ScCoC2 (space group P4/nmm) was studied in DFT-r2SCAN, where its formation enthalpy equals -0.35 eV per atom. ScHf4N5 (space group R-3m) was studied in DFT-r2SCAN, where its formation enthalpy equals -1.97 eV per atom. Within DFT-r2SCAN, cubic perovskite EuPdH3 is found to have a formation enthalpy of -0.59 eV per atom. Within DFT-r2SCAN, CuMoO4-III is found to have a formation enthalpy of -1.65 eV per atom. In the lab, it shows a formation enthalpy of -225 kcal/mol (298 K). A disordered solid solution of Ni2.25Fe0.75P (space group I-4) was studied in DFT-r2SCAN, where its formation enthalpy equals -0.37 eV per atom. Within DFT-r2SCAN, PuNi3-type GdCo3 is found to have a formation enthalpy of -0.08 eV per atom. Within DFT-r2SCAN, CaNb2O6 (space group C2/m) is found to have a formation enthalpy of -3.11 eV per atom. Experiment gives CaNb2O6 (Pbcn) a formation enthalpy of -2675.2 kJ/mol (298 K). A disordered solid solution of Au0.254Al0.746 (space group Fm-3m) was studied in DFT-r2SCAN, where its formation enthalpy equals -0.14 eV per atom. La3WO6(BO3) (space group P63) was studied in DFT-r2SCAN, where its formation enthalpy equals -3.32 eV per atom. A disordered solid solution of Nb0.5Tb0.5B2 (space group P6/mmm) was studied in DFT-r2SCAN, where its formation enthalpy equals -0.72 eV per atom. Within r²SCAN+rVV10, BiPtTe (space group P3m1) is found to have a formation enthalpy of -0.36 eV per atom. A disordered solid solution of CdTe0.629S0.371 (space group F-43m) was studied in r²SCAN+rVV10, where its formation enthalpy equals -0.59 eV per atom.